DFT results

## ZrO2 (zirconia) [P42/nmc], (1 0 0) face, d_slab = 7.2 Å
GGA-PBE results
surface energy γ: 0.87 J/m2
experiment: ZrO2 (tetragonal, P42/nmc): mean surface energy 0.9 J/m² (nanostructure, surface enthalpy, nanocrystalline samples, area from XRD crystallite size, oxide melt solution calorimetry)

## M-yttrium niobate, (0 1 0) face, d_slab = 16.4 Å
GGA-PBEsol results
surface energy γ: 1.30 J/m2

## Al2CS [R3m], (11-20) face, d_slab = 8.5 Å
GGA-PBE results
remark: doubtful: it includes the strain energy of another functional's geometry
surface energy γ: 1.03 J/m2

## HfZr2CN2 [Immm], (0 1 0) face, d_slab = 4.6 Å
WC results
remark: doubtful: it includes the strain energy of another functional's geometry
surface energy γ: 1.93 J/m2

## Mg3Au [P63/mmc], (0001) face, d_slab = 8.6 Å
EAM (force field) results
surface energy γ: 0.34 J/m2

## AgCuF4 [P21/c], (0 0 1) face, d_slab = 8.6 Å
GGA-PBE results
surface energy γ: 0.11 J/m2

## delafossite silver chromite, (10-10) face, d_slab = 4.4 Å
optB88-vdW results
remark: not the ground state; doubtful: it includes the strain energy of another functional's geometry
surface energy γ: 2.12 J/m2

## Pt3Se4Te2 [C2/m], (1 0 0) face, d_slab = 13.4 Å
MACE-MPA-0 (machine-learned potential) results
surface energy γ: 0.62 J/m2

## HfZrC2 [P4/mmm], (110) surface, 9.4 Å film
LDA results
remark: doubtful: it includes the strain energy of another functional's geometry
surface energy γ: 2.08 J/m2

## chalcopyrite magnesium silicon arsenide, (1 1 0) face, d_slab = 8.4 Å
PET-OMAD-S (machine-learned potential) results
surface energy γ: 0.68 J/m2

## 4H-zinc sulfide, (11-20) face, d_slab = 3.8 Å
r²SCAN results
remark: doubtful: it includes the strain energy of another functional's geometry
surface energy γ: 0.43 J/m2

## CdZnSSe [R3m], (11-20) surface, 8.1 Å film
GGA-PBEsol results
surface energy γ: 0.41 J/m2